DFT results

| crystal | symmetry | functional | remark | computed band-gap energy [eV] |
|---|---|---|---|---|
| CuV2Te4 | Pm | HSE | - | 0.00 |
| C12H16CoN2O6 | C2/c | r²SCAN+rVV10 | - | 1.77 |
| ScCoRu | Imma | HSE | - | 0.00 |
| GeHSe | Immm | HSE | - | 1.27 |
| Rb4GeSiO6 | Cm | HSE | - | 5.13 |
| CuTiF6 | I4/mmm | HSE | - | 4.20 |
| C16H16N2 | P21/c | HSE | - | 3.16 |
| Y3Pt4Si2 | C2/m | r²SCAN | - | 0.00 |
| CsRbCdCl4 | I4mm | HSE | - | 4.56 |
| Na2HoWO4(PO4) | Ibca | r²SCAN | 4f levels left out | 5.38 |
| magnesium ferrite | Cmcm | HSE | - | 2.66 |
| K2Hf2O5 | Pnna | HSE | - | 6.14 |